{"formula": "sphalerite (zinc sulfide)", "case": "Ni_i migration, path: the lowest for long-range travel, charge 0", "xc": "HSE06 hybrid DFT", "remark": "not checked against measurements", "activation barrier for hopping [eV]": 0.72, "migration volume (positive if pressure raises the barrier) [Å³]": 0.4, "strain derivative of the migration barrier for biaxial strain in the (001) plane (tensile positive), minimum over orientations [meV/%]": -2, "maximum ∂Em/∂ε_biax over orientations, (001) plane, tensile strain positive [meV/%]": -1, "lower limit over orientations of the slope of hopping barrier versus tensile strain, uniaxial loading along [110] [meV/%]": -19, "max. dE_m/dε over orientations (uniaxial stress ∥ [110], tensile ε > 0) [meV/%]": 18}
{"formula": "diffusion of the pair of substitutional Ge and a vacancy on Ni sites along the Σ5 (310)[001] symmetric tilt grain boundary in CsCl-type NiAl", "xc": "RPBE", "remark": "not checked against measurements; a lower path may exist", "migration barrier along [001] [eV]": 1.06}
{"formula": "titanium diboride", "sg": "P6/mmm, #191", "case": "Sn diffusing by the vacancy mechanism, substitutional on the Ti site, paired with V_Ti", "xc": "PBEsol on r2SCAN geometries", "remark": "not checked against measurements; an upper bound; activation energies built on it missed their lab check", "in-plane migration barrier, (001) plane [eV]": 5.90, "upper bound on the 3D migration barrier [eV]": 9.02, "maximum saddle-point energy of the dopant-moving jumps, with the lowest dopant–vacancy pair as zero [eV]": 1.24}
{"formula": "diffusion of the N vacancy along the Σ5 (210)[001] symmetric tilt grain boundary in rock-salt ZrN", "xc": "DFT (PBEsol)", "remark": "not checked against measurements", "migration barrier along [001] [eV]": 2.06, "migration barrier along [1-20] [eV]": 2.31, "lowest activation energy for migration along the boundary minus that in the bulk [eV]": -1.56, "migration barrier in the easiest direction minus the bulk's, plus the segregation energy [eV]": -1.43}
{"formula": "rhodium aluminide", "sg": "Pm-3m, #221", "case": "Ti diffusing by the vacancy mechanism, substitutional on the Al site, paired with V_Al", "xc": "r2SCAN meta-GGA", "remark": "not checked against measurements; activation energies built on it missed their lab check", "migration barrier in all three dimensions [eV]": 2.84, "maximum saddle-point energy of the dopant-moving jumps, with the lowest dopant–vacancy pair as zero [eV]": 2.84}
{"formula": "vanadium aluminum carbide", "sg": "P63/mmc, #194", "case": "W diffusing by the vacancy mechanism, substitutional on the Al site, paired with V_Al", "xc": "RPBE on r2SCAN geometries", "remark": "not checked against measurements; activation energies built on it missed their lab check", "in-plane migration barrier, (001) plane [eV]": 1.33, "maximum saddle-point energy of the dopant-moving jumps, with the lowest dopant–vacancy pair as zero [eV]": 1.33}
{"formula": "divanadium nitride", "sg": "P-31m, #162", "case": "Fe_i migration", "xc": "optB86b-vdW on r2SCAN geometries", "remark": "not checked against measurements", "in-plane migration barrier, (001) plane [eV]": 1.57, "migration barrier in all three dimensions [eV]": 2.03, "solution energy at the highest saddle point, relative to bulk Fe [eV]": 4.80}
{"formula": "scandium trialuminide", "sg": "Pm-3m, #221", "case": "Y diffusing by the vacancy mechanism, begun from Y on an Al site and an Al vacancy, lowest pair configuration with Y relocated to an Sc site", "xc": "r2SCAN meta-GGA", "remark": "not checked against measurements; activation energies built on it missed their lab check", "migration barrier in all three dimensions [eV]": 1.76, "maximum saddle-point energy of the dopant-moving jumps, with the lowest dopant–vacancy pair as zero [eV]": 1.76}
{"formula": "bixbyite scandium oxide", "case": "diffusion of the Sn_Sc-V_Sc complex, path: the lowest for long-range travel, charge -2", "xc": "DFT (PBEsol)", "remark": "not checked against measurements", "activation barrier for hopping [eV]": 2.66}
{"formula": "tungsten mononitride", "sg": "Pm-3m, #221", "case": "La_i migration", "xc": "optB86b-vdW on r2SCAN geometries", "remark": "not checked against measurements; a lower resting form isn't counted; a structure wasn't relaxed in its final electronic state; a lower path may be missing", "migration barrier in all three dimensions [eV]": 5.57, "solution energy at the highest saddle point, relative to bulk La [eV]": 8.76}
{"formula": "Os", "sg": "P63/mmc", "case": "Mn migration by the vacancy mechanism, on Os's site, paired with a vacancy of Os", "xc": "r2SCAN meta-GGA", "remark": "not checked against measurements", "in-plane migration barrier, (001) plane [eV]": 3.01, "upper bound on the 3D migration barrier [eV]": 3.14, "maximum saddle-point energy of the dopant-moving jumps, with the lowest dopant–vacancy pair as zero [eV]": 1.41, "binding energy of the solute–vacancy pair (positive values mean binding) [eV]": 0.13}
{"formula": "vanadium nitride", "sg": "P-6m2, #187", "case": "Re_i migration", "xc": "optB86b-vdW on r2SCAN geometries", "remark": "not checked against measurements; a lower path may be missing", "migration barrier in all three dimensions [eV]": 2.48, "solution energy at the highest saddle point, relative to bulk Re [eV]": 13.84}
{"formula": "molybdenum monocarbide", "sg": "P-6m2, #187", "case": "Sn diffusing by the vacancy mechanism, substitutional on the Mo site, paired with V_Mo", "xc": "PBEsol on r2SCAN geometries", "remark": "not checked against measurements; activation energies built on it missed their lab check", "in-plane migration barrier, (001) plane [eV]": 4.08, "upper bound on the 3D migration barrier [eV]": 4.22, "maximum saddle-point energy of the dopant-moving jumps, with the lowest dopant–vacancy pair as zero [eV]": 1.96}
{"formula": "diffusion of the interstitial F along the coincidence interface of tetragonal MoSi2(110) with Ti-terminated TiN(111)", "case": "lattices matched 4:9 by surface cells, in-plane rotation 0.1°, TiN lattice strained to fit by 0.9% and 0.6%", "xc": "RPBE", "remark": "the same calculation in r2SCAN missed its lab check; an idealized interface", "migration barrier along [-111] [eV]": 1.38, "activation energy for in-plane migration normal to [-111] [eV]": 1.38, "lowest activation energy for migration along the boundary minus that in the bulk [eV]": 1.09, "migration barrier in the easiest direction minus the bulk's, plus the segregation energy [eV]": -2.68}
{"formula": "ruthenium aluminide", "sg": "Pm-3m, #221", "case": "In diffusing by the vacancy mechanism, substitutional on the Ru site, paired with V_Ru", "xc": "optB86b-vdW on r2SCAN geometries", "remark": "not checked against measurements; an upper bound; activation energies built on it missed their lab check", "migration barrier in all three dimensions [eV]": 2.35, "maximum saddle-point energy of the dopant-moving jumps, with the lowest dopant–vacancy pair as zero [eV]": 1.87}
{"formula": "dititanium nitride", "sg": "P42/mnm, #136", "case": "Re diffusing by the vacancy mechanism, substitutional on the Ti site, paired with V_Ti", "xc": "RPBE on r2SCAN geometries", "remark": "not checked against measurements; activation energies built on it missed their lab check", "migration barrier in all three dimensions [eV]": 3.41, "maximum saddle-point energy of the dopant-moving jumps, with the lowest dopant–vacancy pair as zero [eV]": 3.41}
{"formula": "zirconium diboride", "sg": "P6/mmm, #191", "case": "vanadium diffusing by the vacancy mechanism, substitutional on the Zr site, paired with V_Zr", "xc": "optB86b-vdW on r2SCAN geometries", "remark": "not checked against measurements; activation energies built on it missed their lab check", "in-plane migration barrier, (001) plane [eV]": 5.59, "upper bound on the 3D migration barrier [eV]": 8.22, "maximum saddle-point energy of the dopant-moving jumps, with the lowest dopant–vacancy pair as zero [eV]": 5.14}
{"formula": "Nb4N3", "sg": "I4/mmm", "case": "Na migration by the interstitial mechanism", "xc": "PBEsol on r2SCAN geometries", "remark": "not checked against measurements", "in-plane migration barrier, (001) plane [eV]": 2.77, "upper bound on the 3D migration barrier [eV]": 3.66, "solution energy at the highest saddle point, relative to bulk Na [eV]": 10.27}
{"formula": "Ni3Si", "sg": "Pm-3m", "case": "Cr migration by the interstitial mechanism", "xc": "RPBE on r2SCAN geometries", "remark": "not checked against measurements", "in-plane migration barrier, (001) plane [eV]": 0.71, "migration barrier in all three dimensions [eV]": 1.30, "solution energy at the highest saddle point, relative to bulk Cr [eV]": 4.48, "energy of the true interstitial relative to the lowest-energy configuration, in which it occupies a host site [eV]": 0.61, "migration barrier for purely interstitial diffusion, without occupying a host lattice site [eV]": 0.76}
{"formula": "IrSi", "sg": "Pnma", "case": "Ga migration by the interstitial mechanism, axes b < a < c", "xc": "RPBE on r2SCAN geometries", "remark": "not checked against measurements", "migration energy along [010] [eV]": 0.54, "in-plane migration barrier, (100) plane [eV]": 1.09, "migration barrier in all three dimensions [eV]": 1.34, "solution energy at the highest saddle point, relative to bulk Ga [eV]": 2.48, "energy of the true interstitial relative to the lowest-energy configuration, in which it occupies a host site [eV]": 0.35, "migration barrier for purely interstitial diffusion, without occupying a host lattice site [eV]": 1.36}
{"formula": "zirconium disilicide", "sg": "Cmcm, #63", "case": "Re diffusing by the vacancy mechanism, substitutional on the Zr site, bound to V_Zr, lattice parameters c < a < b", "xc": "optB86b-vdW on r2SCAN geometries", "remark": "not checked against measurements; an upper bound; activation energies built on it missed their lab check", "migration energy along [100] [eV]": 4.04, "in-plane (010) migration barrier, upper bound [eV]": 4.34, "maximum saddle-point energy of the dopant-moving jumps, with the lowest dopant–vacancy pair as zero [eV]": 3.49}
{"formula": "diniobium nitride", "sg": "P-31m, #162", "case": "Mg diffusing by the vacancy mechanism, substitutional on the Nb site, paired with V_Nb", "xc": "optB86b-vdW on r2SCAN geometries", "remark": "not checked against measurements; activation energies built on it missed their lab check", "in-plane migration barrier, (001) plane [eV]": 3.21, "upper bound on the 3D migration barrier [eV]": 3.64, "maximum saddle-point energy of the dopant-moving jumps, with the lowest dopant–vacancy pair as zero [eV]": 1.47}
{"formula": "diffusion of the interstitial N in bulk MnP-type NiSi", "xc": "r2SCAN meta-GGA", "remark": "not checked against measurements", "barrier to migration [eV]": 0.89}
{"formula": "diffusion of the interstitial N in bulk tetragonal WSi2", "xc": "DFT (PBEsol)", "remark": "the same calculation in r2SCAN missed its lab check", "barrier to migration [eV]": 0.86}